First-principles data

K2VSe2S (space group P-1)
functional: r2SCAN+rVV10
energy above the ground-state hull: 2 meV atom⁻¹
cohesive energy per atom: 3.84 eV per atom
mass density: 3.05 g/cm3

RbMnOsO6 (space group P312)
functional: r2SCAN meta-GGA
absolute local spin moment on Mn including SOC: 2.42 μB
absolute local spin moment on Os including SOC: 0.40 μB